Computed values

SnS-type monolayer PbGeS2 with Ge and S in the upper half and Pb and S in the lower half, uniform polarization reversal at fixed lattice, s is the path length over all atoms / r²SCAN+rVV10 (remark: not checked against measurements) / polar cation displacement in the armchair direction at s = 0.98 Å -0.28 Å / polar cation displacement in the armchair direction at s = 1.11 Å -0.35 Å / polar cation displacement in the armchair direction at s = 1.25 Å -0.42 Å